First-principles data

Task: estimate the r2SCAN+rVV10 result for C2H4 adsorbed on W(110), with half a layer of O in threefold hollows (2×1) (coverage 0.88 per nm², intact).
Answer: shortest C-W bond length between adsorbate and surface 2.19 angstrom, maximum adsorption-induced C–C bond length change 0.185 angstrom and largest change in carbon-hydrogen bond length on adsorption 0.015 angstrom

Task: estimate the r2SCAN ΔSCF on r2SCAN+rVV10 geometries result for a surface Pd atom (bonded to 9 Pd, and to C of the adsorbate; 0.2 Å above the adsorbate-free surface's top heavy atom; one of 5 alike) beside reacted Mo(CO)6 (split into C5MoO5 (on Pd) and CO (on Pd)) on bare Pd(111) (coverage 0.95 per nm²) (remark: its lab check passed, but had no case like this; other products may be lower).
Answer: Pd 3d5/2 core-level binding energy relative to EF (calibrated against one experimental peak) 335.63 eV, Pd 3d5/2 chemical shift referenced to the substrate's own Pd 3d5/2 line 0.54 eV, initial-state component of the Pd 3d5/2 binding energy shift with respect to the substrate line 0.10 eV and final-state contribution to the Pd 3d5/2 core-level shift relative to the substrate peak 0.44 eV

Task: estimate the transition-state theory with Eckart tunneling on ωB97M-V//ωB97X-D3(BJ) result for the gas-phase ligand-exchange reaction TaHF4 + SiH4 → TaH2F3 + SiH3F (remark: not checked against measurements).
Answer: common logarithm of the high-pressure limiting rate coefficient in cm³ molecule⁻¹ s⁻¹ at 100 °C -24.9, common logarithm of the high-pressure limiting rate coefficient in cm³ molecule⁻¹ s⁻¹ at 200 °C -22.5, common logarithm of the high-pressure limiting rate coefficient in cm³ molecule⁻¹ s⁻¹ at 300 °C -20.9 and common logarithm of the high-pressure limiting rate coefficient in cm³ molecule⁻¹ s⁻¹ at 400 °C -19.7

Q: What does PBEsol on r2SCAN+rVV10 geometries give for a shorted metal-ferroelectric-metal structure of Pca2_1 HfO2(111) with Ru(0001) as top and bottom electrodes (6 cation planes thick, hcp Ru strained to fit the film, abrupt single-domain model, polarization counted from cubic fluorite, with 1/2 O removed for each outermost cation at its top interface, polarized toward the top interface) (remark: the same calculation in HSE06 missed its lab check)?
A: The conduction-band offset from the electrode Fermi level (P away from the interface) is 1.73 eV, the electron barrier height for polarization directed toward the interface is 1.58 eV, the p-type Schottky barrier with polarisation pointing away from the interface is 2.61 eV and the depth of the valence-band maximum below the electrode Fermi level (P toward the interface) is 2.77 eV.

Q: What does HSE06 give for Sb on Hf's site in HfSiO4 (space group I41/amd) (net spin 0 μB at charge +1 and 1 μB at charge 0) (remark: one charge is never the lowest (negative U); such values missed their lab check)?
A: The relaxation energy in charge state +1, from the equilibrium geometry of charge state 0 is 1.28 eV, the Huang–Rhys factor for lattice relaxation after the charge-state change 0 → +1, evaluated in charge state +1 is 22, the ħΩ (charge +1, +1/0 configuration coordinate) is 53 meV, the relaxation energy in charge state 0, from the equilibrium geometry of charge state +1 is 1.39 eV, the Huang–Rhys factor for lattice relaxation after the charge-state change +1 → 0, evaluated in charge state 0 is 24 and the ħΩ (charge 0, +1/0 configuration coordinate) is 51 meV.

Q: What does r2SCAN + a Boltzmann size-effect model give for CdPt2Ca2 (space group Immm, no. 71) (orientation-averaged, single crystal, diffuse surface scattering (p = 0)) (remark: not checked against measurements; its bulk resistivity comes from a calculation that missed its lab check)?
A: The thin-film resistivity at 295 K and 5 nm thickness is 26.3 uOhm cm, the thin-film resistivity at 295 K and 10 nm thickness is 19.0 uOhm cm, the thin-film resistivity at 295 K and 20 nm thickness is 14.9 uOhm cm and the thin-film resistivity at 295 K and 50 nm thickness is 12.5 uOhm cm.

Task: estimate the r2SCAN-D4//ωB97X-D3(BJ) result for the pre-reaction complex of the gas-phase ligand exchange IrCl3 + SiH(CH3)3 → IrHCl2 + SiCl(CH3)3 (on the triplet surface) (remark: not checked against measurements; strong spin-orbit coupling is left out).
Answer: enthalpy relative to the separated reactants at 298 K -148.5 kJ mol⁻¹

Q: What does B3LYP-D4/C-PCM give for the intermediate species in Al–As bond rupture via HBr attack on Al(OH)2(H2O)-AsH2 (a molecular model of AlAs) in aqueous medium (3 further explicit waters, etchant at 1 mol/L, its parts already together, direct path with no adduct; at this point: with the bond whole and no new group other than water on the metal)?
A: The length of the Al–As bond to the leaving group is 2.934 angstrom.